Simulation summary

Task: estimate the DFT-r2SCAN result for GdPt₂In₇ in I4/mmm, tetragonal.
Answer: shear modulus 40 GPa and Young's modulus 103 GPa

Q: What does DFT-r2SCAN give for the (105) surface of Sc7Al3 in Immm?
A: The work function is 3.73 eV.

Q: What does DFT-PBEsol give for Cr₅Si in Cmmm, orthorhombic?
A: The formation energy is -0.20 eV per atom.

Task: estimate the DFT-r2SCAN result for GeSi7 in P-43m.
Answer: static dielectric constant 12.0

Task: estimate the DFT-r2SCAN result for Ti2AlN in P63/mmc.
Answer: ratio of the second-greatest to the greatest of the three principal plasma energies 1, share of sunlight that a flat surface absorbs 47 %, transmittance of daylight through a film 10 nm thick 24 %, plasmonic quality −ε1/ε2 at 633 nm 0.00, reflectance at 633 nm 43 % and contrast of the reflectance between polarisations at 633 nm 7 points

Task: estimate the Boltzmann equation in r2SCAN+U result for 3R-cuprous chromite.
Answer: share of the lattice thermal conductivity that is tunnelling between modes at 300 K by the Boltzmann equation in r2SCAN+U 0.22 % and mean width of the phonons, as a share of their frequency, at 300 K by the Boltzmann equation in r2SCAN+U 0.89 %

Task: estimate the r2SCANh result for ZnAlAsS in R3m.
Answer: static dielectric constant 9.5

Q: What does DFT-r2SCAN give for TiCo₄Al₃ in R3̄m, rhombohedral?
A: The shear modulus is 120 GPa and the Young's modulus is 294 GPa.

Q: What does r2SCAN+rVV10 give for the (10-17) surface of CaErTe2 in R-3m?
A: The surface energy is 0.70 J/m².

Q: What does Meep, on r2SCAN give for Ag₃TiSe₄ in P4̄3m, cubic?
A: The wire-grid extinction ratio at 193 nm is 22.7 dB and the wire-grid transmittance at 193 nm is 32 %.

Task: estimate the r2SCAN+rVV10 result for La₆MoO₁₂ in R3̄, rhombohedral.
Answer: formation energy -3.48 eV per atom

Task: estimate the DFT-r2SCAN result for V2InC in P63/mmc.
Answer: shear modulus 113 GPa and Young's modulus 276 GPa

Task: estimate the DFT-r2SCAN result for double perovskite La₂ZnIrO₆.
Answer: theoretical band gap 0.17 eV

Task: estimate the DFT-r2SCAN result for cristobalite-type boron arsenate.
Answer: shear modulus 47 GPa and Young's modulus 111 GPa

Q: What does DFT-HSE06 give for ordered Mg₀.₇₅Cd₀.₂₅O in Pmn2₁, orthorhombic?
A: The formation energy is -2.28 eV per atom.

Q: What does r2SCAN+rVV10 give for In₂AlAsSe₃ in P1, triclinic?
A: The formation energy is -0.67 eV per atom.